{"compound": "Rb2LiBO3", "space_group": "C2", "method": "r²SCAN", "electron density of states mass [m_e]": 0.49, "effective density of conduction states at 300 K [per cm³]": 8.6e+18, "distance to the next conduction band [eV]": 1.66, "hole mass [m_e]": 15, "hole density of states mass [m_e]": 21, "effective density of valence states at 300 K [per cm³]": 2.4e+21}
{"compound": "Pd6Cu5Se", "space_group": "Immm", "method": "r²SCAN", "mean interband ε2 from 800 to 2500 nm": 50}